Formula & Symmetry & Case & Functional & Remark & Result & experimental value \\
\hline
tetragonal HfV$_{4}$Si$_{3}$ & I4/mcm & - & GGA-PBEsol & - & near-Fermi-level density of states (DOS, window half-width ≈ 0.4 eV) 0.827 states/eV per atom & - \\
tetragonal VO$_{2}$ & I4/m & - & PBE+D2 & - & near-Fermi-level density of states (DOS, window half-width ≈ 0.4 eV) 0.491 states/eV per atom; spin polarization P close to the Fermi level 93.40 %; maximum site-projected spin moment 0.803 μ_B & - \\
CsCl-type MnAu & - & - & r²SCAN & - & near-Fermi-level density of states (DOS, window half-width ≈ 0.4 eV) 0.428 states/eV per atom; maximum site-projected spin moment 4.179 μ_B & MnAu (CsCl type, tetragonally distorted at room temperature, P4/mmm): ordered moment = 4.6 μB (for Mn, extrapolated to 0 K) \\
monoclinic AuAg$_{2}$Cu$_{2}$In$_{7}$ & P2 & biaxial ε$_{∥}$ = -1%, (001) plane & r²SCAN+D3(BJ) & - & near-Fermi-level density of states (DOS, window half-width ≈ 0.4 eV) 0.343 states/eV per atom & - \\
Ni5S8 & C2/m & -2% biaxial strain in the (001) plane & GGA-PBEsol & - & near-Fermi-level density of states (DOS, window half-width ≈ 0.4 eV) 0.573 states/eV per atom & - \\
Ti2Si4C5 & R-3m & on the lattice of Zr2Si4C5 & r²SCAN & - & near-Fermi-level density of states (DOS, window half-width ≈ 0.4 eV) 0.261 states/eV per atom & - \\
rhombohedral SrSiAs & R3 & - & GGA-PBEsol & - & near-Fermi-level density of states (DOS, window half-width ≈ 0.4 eV) 0.413 states/eV per atom & - \\
monoclinic ordered Zr$_{0.25}$Ti$_{0.75}$Si & Pm & - & GGA-PBEsol & - & near-Fermi-level density of states (DOS, window half-width ≈ 0.4 eV) 0.390 states/eV per atom; total-energy difference E − E(ordered P21/m) -0.586 meV/atom & - \\
orthorhombic PdPt$_{2}$Te$_{3}$ & Cmc2$_{1}$ & - & GGA-PBE & - & near-Fermi-level density of states (DOS, window half-width ≈ 0.4 eV) 0.539 states/eV per atom & - \\
orthorhombic ordered Hf$_{0.5}$Zr$_{0.5}$ReSi & Amm2 & - & r²SCAN & - & near-Fermi-level density of states (DOS, window half-width ≈ 0.4 eV) 0.237 states/eV per atom & - \\
orthorhombic Mg$_{10}$AlAs & Amm2 & +2.4% [010] uniaxial strain, lateral dimensions fixed & RPBE & - & near-Fermi-level density of states (DOS, window half-width ≈ 0.4 eV) 0.385 states/eV per atom & - \\
tetragonal ordered InAs$_{0.5}$Sb$_{0.5}$ & P4mm & initial symmetry Pmm2 & GGA-PBE & doubtful & near-Fermi-level density of states (DOS, window half-width ≈ 0.4 eV) 0.368 states/eV per atom & - \\